gas-phase reaction Ga(C2H5)2(NH2) + NH3 → Ga(C2H5)(NH2)2 + C2H6 by ωB97M-V//ωB97X-D3(BJ) => Eckart tunnelling correction κ for the highest-energy TS at 100 °C 8.7, Eckart tunnelling correction κ for the highest-energy TS at 200 °C 3.2, Eckart tunnelling correction κ for the highest-energy TS at 300 °C 2.1, Eckart tunnelling correction κ for the highest-energy TS at 400 °C 1.7
Si0.5Ge0.5(100)-(2×1), with one H on each dimer atom, etch step (*Ge)(*Si)Ge(OH)2 + H2O(g) + H2O(g) → (*Si)Ge(OH)3 + *GeH + H2O(g) (H2O breaking the Ge-Ge back bond, with a second H2O as the proton's relay; once the site has reacted with 1 H2O), at the Ge that starts bonded to O at 1.79, O at 1.80, Si at 2.40 and Ge at 2.44 Å, whose 2.44 Å bond breaks, 1.22 nm² cell by HSE06-D3(BJ)//r²SCAN+rVV10 with a ωB97M-V cluster correction (remark: not checked against measurements; one random arrangement of the alloy) => co-adsorption energy of the two reactant molecules (negative if bound) -1.00 eV, net energy change from isolated reactants to isolated products 0.22 eV, final-state energy relative to the separated reactants (products still adsorbed) -0.20 eV, desorption energy of the gas-phase product 0.42 eV
ZrO2 in the polar orthorhombic Pca2_1 phase, (101) film, +2% biaxial strain, homogeneous switching via the tetragonal phase by HSE06 on r²SCAN+rVV10 geometries => calculated electronic band gap (at the transition state) 5.67 eV
amorphous InGaZnO4 with 6.9 OH per nm², band of the antisymmetric C-H stretch of CH3 bonded to C (4 modes per cell) at the reacting site before the step O-H* + O-SiH2(NEt2)* → (O)2SiH2* + HNEt2 (earlier: SiH2(NEt2)2 binds at O-H and loses NEt2 as HNEt2), 1.2 nm² cell by PBEsol (remark: such values missed their lab check in r2SCAN+rVV10; one small patch, and a learned potential made the glass) => intensity-weighted band center in the harmonic approximation 3032 cm-1
amorphous In-Ga-Zn oxide (In:Ga:Zn = 2:1:2), 28 Zn atoms, defect-free, quenched sample 6 by HSE06 on r²SCAN geometries (remark: such values missed their lab check; a learned potential made the glass) => all-site mean magnitude of C_Q (eQV_zz/h) for ⁶⁷Zn 19.5 MHz, magnitude of the ⁶⁷Zn quadrupole coupling constant C_Q averaged over the 23 atoms with 4 O nearest neighbors 18.8 MHz, magnitude of the ⁶⁷Zn quadrupole coupling constant C_Q averaged over the 5 atoms with 5 O nearest neighbors 23.1 MHz
α-cristobalite SiO2(101) with 4.9 single silanols per nm², band of the bend of CH bonded to two C and Ru (mixed with the C-C stretch of CH bonded to two C and Ru; the 3rd highest in wavenumber of 5 such; 2 modes per cell) at the reacting site before the step O-Ru(C5H5)* + H2O → O-Ru(OH)* + CpH (earlier: RuCp2 binds at O-H and loses Cp as CpH), 1.6 nm² cell by PBEsol (remark: not checked against measurements) => infrared intensity per cell for polarization perpendicular to the surface 0.2 km/mol
gas-phase dissociative electron attachment e⁻ + WO2(OtBu)2 → WO2(OtBu)⁻ + OtBu by ωB97M-V//ωB97X-D3(BJ) (remark: not checked against measurements) => thermodynamic threshold (T = 0 K) 2.70 eV
amorphous In-Zn oxide (In:Zn = 2:1), In atom (bonded to 6 O; 3.53 Å from the defect) at interstitial H (charge -1; as a hydroxyl; nearest metals In at 2.4 Å, In at 2.7 Å, In at 2.7 Å, In at 2.8 Å and Zn at 2.8 Å) by HSE06 on r²SCAN geometries (remark: such values missed their lab check, which had only other elements; a learned potential made the glass; the structure isn't a minimum in HSE06; it may ionize in a larger cell; metals trap two of the electrons, and in HSE06 such forms are almost never as stable as charge +1) => ¹¹⁵In nuclear quadrupole coupling constant (C_Q) 317 MHz
amorphous In-Ga-Zn oxide (In:Ga:Zn = 2:3:1), 24 In atoms, defect-free, quenched sample 8 by r²SCAN (remark: such values missed their lab check, which had only other elements; a learned potential made the glass) => mean abs(C_Q) of In-115 over all sites 202 MHz, average magnitude of C_Q(¹¹⁵In) for the 10 In atoms bonded to 5 O 226 MHz, average magnitude of C_Q(¹¹⁵In) for the 13 In atoms bonded to 6 O 188 MHz
amorphous In-Ga-Zn oxide (In:Ga:Zn = 1:1:2), Zn atom (bonded to 5 O; 3.57 Å from the defect) at interstitial H (charge -1; as H on metal; nearest metals Zn at 1.8 Å, Zn at 1.8 Å, Zn at 2.5 Å, Zn at 2.7 Å and In at 3.0 Å) by LAK on r²SCAN geometries (remark: such values missed their lab check; a learned potential made the glass; usually not the lowest form at this charge) => ⁶⁷Zn quadrupole coupling C_Q (eQV_zz/h) -22.8 MHz
HfS2 (P-3m1) with Re on 11.1% of the Hf sites (1.7×10²¹ cm⁻³), bulk layered crystal, periodic array of neutral dopants, at the undoped r2SCAN+rVV10 lattice, no spin-orbit coupling by r²SCAN on r²SCAN+rVV10 geometries (remark: not checked against measurements) => change in VBM energy due to doping, with the host atom cores as reference 0.001 eV, spectral weight retained by the valence band edge 97 %, Re-projected weight of the valence-band edge 0.7 %, VB edge exchange splitting (minority spin minus majority spin) 0.035 eV, CBM shift upon doping, with host-core alignment -0.024 eV, spectral weight retained by the conduction band edge 73 %
P substitutional at the Mo site of freestanding single-layer 2H-MoS2 by r²SCAN+rVV10 (remark: not checked against measurements) => formation energy when neutral (from black P and bcc Mo) 5.34 eV